Calculated properties

| Compound | Symmetry | Case | Method | Remark | γ_surf [J m⁻²] | measured |
|---|---|---|---|---|---|---|
| K2PdS2 | #71 | (100) surface, 5.4 Å thick film | r2SCAN+D3(BJ) | - | 1.09 | - |
| SnPo | #216 | (110) surface, 10.2 Å thick film | PET-MAD-S 1.6 (machine-learned potential) | doubtful: the cells may differ in a second way, such as a distortion that only some of them made, so their differences needn't come from the stated change | 0.12 | - |
| Y3Ir | #62 | (100) surface, 10.7 Å thick film | r2SCAN+SOC | doubtful: it includes the strain energy of another functional's geometry | 1.35 | - |
| HfO2 | #12 | (100) surface, 7.7 Å thick film | LDA | doubtful: it includes the strain energy of another functional's geometry | 1.31 | - |
| InAl2As3 | #31 | (010) surface, 12.4 Å thick film | r2SCAN+rVV10 | - | 0.74 | - |
| CaO2 | #15 | (010) surface, 7.1 Å thick film | WC | - | 1.40 | - |
| NiTaO4 | #109 | (110) surface, 11.6 Å thick film | PBEsol+U | doubtful: it includes the strain energy of another functional's geometry | 1.12 | - |
| TiTaC2 | P-3m1 | (10-10) surface, 6.3 Å film | PBEsol | - | 4.11 | - |
| TaVGe | #62 | (010) surface, 3.4 Å thick film | MACE-MPA-0 (machine-learned potential) | - | 2.10 | - |
| CdZrF6 | #225 | (001) surface, 4.2 Å thick film | PBEsol | - | 0.33 | - |
| ZnSe | #160 | (11-20) surface, 8.0 Å thick film | LDA | doubtful: it includes the strain energy of another functional's geometry | 0.53 | ZnSe (F-43m): surface energy = 0.6 J/m² ((110) face, fracture energy, fracture experiments) |
| TiTa2C2 | #15 | (110) surface, 13.3 Å thick film | PET-OMAD-S (machine-learned potential) | - | 3.72 | - |
| CaLa4N4 | #87 | (101) surface, 8.9 Å thick film | PET-OMat-S (machine-learned potential) | - | 0.41 | - |
| ScZn2Ga2 | #139 | (100) surface, 3.9 Å thick film | WC | doubtful: it includes the strain energy of another functional's geometry | 1.22 | - |
| Cs2CdGeTe4 | #121 | (100) surface, 4.5 Å thick film | r2SCAN | - | 0.20 | - |
| K2Cd3SnP4 | Cm | (010) surface, 6.4 Å film | BEEF-vdW | doubtful: it includes the strain energy of another functional's geometry | 0.49 | - |
| TiNb2Mo6 | #2 | (010) surface, 13.3 Å thick film | r2SCAN | - | 2.76 | - |
| CdAs2 | #92 | (100) surface, 8.4 Å thick film | HSE06 | - | 0.63 | - |
| Sc2Pd2Ag | #127 | (100) surface, 3.7 Å thick film | HISS | doubtful: it includes the strain energy of another functional's geometry | 1.49 | - |
| LaY4Al5 | #123 | (110) surface, 10.2 Å thick film | PBEsol | - | 1.15 | - |
| LiVSe2 | #160 | (11-20) surface, 16.8 Å thick film | LDA | doubtful: it includes the strain energy of another functional's geometry | 1.09 | - |
| YCoGe2 | #63 | (100) surface, 10.2 Å thick film | optB86b-vdW | doubtful: it includes the strain energy of another functional's geometry | 1.59 | - |
| Sr3Mg2Al4 | #12 | (010) surface, 9.6 Å thick film | r2SCAN | doubtful: it includes the strain energy of another functional's geometry | 0.73 | - |
| NiAl2 | Immm | (100) surface, 4.7 Å film | PBEsol | - | 1.74 | - |